According to r2SCAN+rVV10, H_i near the a-HfO2/1L-WSe2 interface (ML WSe2, d = 0.3 Å from interface 2, coordinated by 1 O for q = +1 and by 1 Se for q = -1) (remark: one site in one model; a metastable level in HSE06; the same calculation in HSE06 missed its lab check) has a (0/-1) charge transition level above the VBM of monolayer WSe2 of 1.04 eV.